K3TeO3F3 in R3 | r²SCAN | ab-plane hole mass: 34 m0
Cu2HgI2Cl2 in P2 | r2SCAN+rVV10 | m* of holes at 5° from the normal to (100): 1.6 m0 | effective mass of holes in the b direction: 2.8 m0 | effective mass of holes at 5° to the c-axis: 5.0 m0